With r2SCAN+rVV10, we obtain for the Nb4AlC3(0001)/InPO4(112) interface a shortest distance across of 2.19 Å and an interface dipole of -0.682 eV. Calculations on the CaZnF4(001)/CdP2(100) interface with r2SCAN+rVV10 with HSE06 band edges yield a valence offset (film less substrate) of -5.79 eV and a conduction offset (film less substrate) of -0.0834 eV. With HSE, we obtain for ordered BeGeAs0.5P1.5 (space group C2, no. 5) a computed band gap of 1.48 eV. Calculations on B3 ZnO with r²SCAN yield a shear modulus of 41 GPa and a Young's modulus of 113 GPa. Experimentally, ZnO (P63mc) has a shear modulus of 46 GPa (polycrystal, 298 K) and a Young's modulus of 123.5 GPa (bulk reference value, conventional grain size). With r2SCAN+rVV10, we obtain for the MgSiAs2(101)/MnO(100) interface a work of separation of 0.872 J/m², a shortest distance across of 1.95 Å and an interface dipole of 0.858 eV. Calculations on P-31m InSiTe3(0001) on Imma MgB7(001) with r2SCAN+rVV10 with HSE06 band edges yield a valence offset (film less substrate) of 0.462 eV and a conduction offset (film less substrate) of -0.818 eV. Calculations on Hf2GaC (space group P63/mmc) with r²SCAN yield a volume of 16.2 Å³ per atom. Calculations on the ScAlO3(001)/ZnTe(110) interface with r2SCAN+rVV10 yield a work of separation of 0.619 J/m², a shortest distance across of 1.96 Å and an interface dipole of -0.533 eV. Calculations on the UNiAs2 (1 0 2) surface (space group P4/nmm, no. 129) with r²SCAN yield a surface energy of 1.13 J/m². With r²SCAN, we obtain for MnNi5 (space group Cmmm, no. 65) (remark: the crystal is unstable) an energy given off on taking up solid Al of 1.76 eV per Al atom. Calculations on the Cu2O(111)/ScAlN2(100) [wurtzite (11-20)] interface with r2SCAN+rVV10 with HSE06 band edges yield a valence offset (film less substrate) of 1.02 eV and a conduction offset (film less substrate) of -1.24 eV. Calculations on a film of TiN(100) on Ba2ZnN2(001), lattice match 2 with r2SCAN+rVV10 with HSE06 band edges (remark: this method failed a lab check: a barrier's change between two metals on one substrate) yield an electron barrier of 0.560 eV and a hole barrier of 0.623 eV. With r²SCAN, we obtain for PdIn on top of InAlP2(110) an interface energy of 0.757 J/m². Calculations on the KF(100)/Y2MoO6(100) interface with r2SCAN+rVV10 yield a work of separation of 0.975 J/m², a shortest distance across of 2.24 Å and an interface dipole of -2.48 eV. With r2SCAN+rVV10, we obtain for the TiSi2(001) (Fddd)/NbSi2(0001) interface a work of separation of 4.91 J/m², a shortest distance across of 2.55 Å and a contact potential of -0.465 eV. With r2SCAN+rVV10, we obtain for the LaPd3(110)/Nb3B4(001) interface a work of separation of 3.82 J/m², a shortest distance across of 2.34 Å and a contact potential of 0.176 eV. With r²SCAN, we obtain for the AgTi–a-HfO2 interface (remark: a learned potential made the glass) a work function of the parted electrode of 3.63 eV and a unrelaxed work of separation of 2.19 J/m². Calculations on amorphous La0.9Al0.1O1.5 on GaN with r2SCAN with hybrid band edges (remark: a learned potential made the glass; this method failed a lab check: barrier for electrons) yield an electron barrier of 1.80 eV. With r2SCAN+rVV10, we obtain for the YSi(111)/NdSb(100) interface a work of separation of 1.35 J/m², a shortest distance across of 2.97 Å and a contact potential of -0.317 eV. Calculations on the Pt(100)/TbMg(100) interface with r2SCAN+rVV10 yield a work of separation of 5.04 J/m², a shortest distance across of 2.53 Å and a contact potential of 2.90 eV. With r2SCAN+rVV10 with HSE06 band edges, we obtain for W0.25Mo0.75Te2/WTeS bilayer an electron barrier from the lower sheet into the upper of 0.624 eV. With r2SCAN+rVV10, we obtain for the TiCoSb(100)/MgO(100) interface a work of separation of 1.01 J/m², a shortest distance across of 1.96 Å and an interface dipole of 0.878 eV. With r²SCAN, we obtain for ScAlSi (space group Cmcm) a bulk modulus of 104 GPa. With HSE06 with spin–orbit coupling, we obtain for the AlSb0.25As0.75–AlAs heterointerface, (001) orientation, at the in-plane lattice constant of AlAs an electron barrier from the first layer into the second of 0.0580 eV, a hole barrier from the first layer into the second of 0.504 eV, a computed first layer's gap of 1.43 eV and a computed second layer's gap of 1.99 eV.